First-principles data

## Ta0.8Ba0.2O2.2 deposited on 4H-SiC
r²SCAN results
remark: a learned potential made the glass
density of the dielectric: 6.720 g/cc
ion-clamped dielectric constant of the insulator: 3.688

## Mg0.7Hf0.3O1.11N0.12 deposited on 4H-SiC
r²SCAN results
remark: a learned potential made the glass
density of the dielectric: 5.467 g/cc
ion-clamped dielectric constant of the insulator: 3.466

## Lu0.8Si0.2O0.97N0.42 deposited on GaN
r²SCAN results
remark: a learned potential made the glass
density of the dielectric: 8.391 g/cc
ion-clamped dielectric constant of the insulator: 4.090

## Si0.2Hf0.8O2 deposited on 1L-WSe2
r²SCAN results
remark: a learned potential made the glass; this method failed its lab check
density of the dielectric: 7.285 g/cc
ion-clamped dielectric constant of the insulator: 3.510

## Ta0.8Si0.2O2.06N0.23 deposited on Si3Ge
r²SCAN results
remark: a learned potential made the glass; this method failed its lab check
density of the dielectric: 6.323 g/cc
ion-clamped dielectric constant of the insulator: 3.948

## amorphous Dy0.9Si0.1O1.55 on SiGe
r²SCAN results
remark: a learned potential made the glass; this method failed its lab check
density of the dielectric: 7.608 g/cc
ion-clamped dielectric constant of the insulator: 3.649

## amorphous Y0.9La0.1O1.29N0.14 on SiGe
r²SCAN results
remark: a learned potential made the glass; this method failed its lab check
density of the dielectric: 4.965 g/cc
ion-clamped dielectric constant of the insulator: 4.044

## Mg0.8In0.2O1.1 deposited on 4H-SiC
r²SCAN results
remark: a learned potential made the glass
density of the dielectric: 3.938 g/cc
ion-clamped dielectric constant of the insulator: 3.263